DFT results

With r²SCAN+rVV10, we obtain for the (10-10) surface of ScNi3Ga2 (P63/mmc) (10.5 Å film) a surface formation energy of 2.29 J/m2.

With r²SCAN, we obtain for a (110)-oriented surface of Mo1 Ni2 Ti3 (P4/mmm) (slab thickness = 6.6 Å) a calculated band-gap energy of 0.00 eV.

Calculations on Ba5Zn4Ga (P4/mmm) with r²SCAN yield a volume of 33.9 Å³ per atom.

With r²SCAN+SOC, we obtain for a (001)-oriented surface of B1 Nb1 W1 (Cmcm) (slab thickness = 6.3 Å) a calculated band-gap energy of 0.00 eV.